With N12, we obtain for ScZr4Tl (Cmmm, orthorhombic) a ΔHf of -0.08 eV atom⁻¹.

Calculations on K2RuZnC6N6 (Fm-3m) with DFT-HSE06 yield a ΔHf of -0.18 eV atom⁻¹.

With MACE-MPA-0 (machine-learned potential), we obtain for MgZn2S3 (R3m, rhombohedral) a ΔHf of -1.00 eV atom⁻¹.

Calculations on TiNbGeC (P-6m2, hexagonal) with DFT-r2SCAN yield a ΔHf of -0.77 eV atom⁻¹.

Calculations on RbNa2Sc3Se6 (Cm, monoclinic) with LAK (remark: doubtful: it includes the strain energy of another functional's geometry) yield a ΔHf of -1.72 eV atom⁻¹.

Calculations on BaSrCaFeO6 (F-43m, cubic) with DFT-r2SCAN yield a ΔHf of -2.37 eV atom⁻¹.

With DFT-HSE06, we obtain for IrNiSn4 (P4/mmm) a ΔHf of -0.29 eV atom⁻¹.

With DFT-r2SCAN, we obtain for Sr2SiO4 (strontium orthosilicate) (I4/mmm, tetragonal) a ΔHf of -3.10 eV atom⁻¹. Measurements on Sr2SiO4 (phase not stated) find a formation enthalpy of -2304.5 kJ/mol (298 K).

Calculations on Ba2CaSi6 (R-3, rhombohedral) with LAK (remark: doubtful: it includes the strain energy of another functional's geometry) yield a ΔHf of -0.29 eV atom⁻¹.

With DFT-HSE06, we obtain for La2Cu2GeZn (P-6m2) (remark: doubtful: it includes the strain energy of another functional's geometry) a ΔHf of -0.48 eV atom⁻¹.

Calculations on Lu6N3S2O (C2/m, monoclinic) with DFT-HSE06 yield a ΔHf of -2.02 eV atom⁻¹.

Calculations on Ba2GeSe4 (P21/m, monoclinic) with DFT (LDA) (remark: doubtful: it includes the strain energy of another functional's geometry) yield a ΔHf of -1.36 eV atom⁻¹.